WCr, (001) film, about 13 Å thick ({110} on the underlying cubic axes), with Ti for the outermost Cr | HSE06 | theoretical energy band gap: 0.00 eV
RbLiBr₂(001) surface (space group P4/nmm), slab thickness = 9.6 Å | PBEsol+D3(BJ) | theoretical energy band gap: 3.80 eV
ScZrSnC(112̄0) surface (space group P6̄m2), slab thickness = 8.3 Å | HSE06 | theoretical energy band gap: 0.00 eV
Mn₂AgAl₃ (space group P4/mmm) | PBEsol | theoretical energy band gap: 0.00 eV
OsTe2, (010) film, about 13 Å thick, with S for the outermost Te | HSE06 | theoretical energy band gap: 0.00 eV
Rb₂PdF₃Cl(110) surface (space group Amm2), slab thickness = 7.1 Å | vdW-DF3-opt1 | theoretical energy band gap: 1.88 eV
HfZr₂O (space group C2) | SG4 | theoretical energy band gap: 0.00 eV
Hf2SnS4Se2 (space group Cm) | GLLB-SC | theoretical energy band gap: 1.52 eV
Ti2Pd2AlSb (space group I-42d), (110) surface, 8.5 Å film | PBEsol | theoretical energy band gap: 0.00 eV
Nb₄Ru₅Zn(101) surface (space group P4/mmm), slab thickness = 12.3 Å | HSE06 | theoretical energy band gap: 0.00 eV
TiVRu₄Ni₂ (space group Cmmm) | HSE06 | theoretical energy band gap: 0.00 eV
rock-salt tin arsenide (space group Fm3̄m) | r2SCAN+rVV10 | theoretical energy band gap: 0.00 eV
Nb₂Pt(101) surface (space group I4/mcm), slab thickness = 6.0 Å | HISS | theoretical energy band gap: 0.00 eV [lab value: bulk Nb2Pt (P42/mnm): band gap = 0 eV (a metal, no gap)]
TiIrCo (space group P6₃/mmc) | PBEsol+DMFT | theoretical energy band gap: 0.00 eV
silver zinc phosphate (AgZnPO₄) (space group I4̄) | sX-LDA | theoretical energy band gap: 3.97 eV
TiTaWAl (space group P4mm) | LDA | theoretical energy band gap: 0.00 eV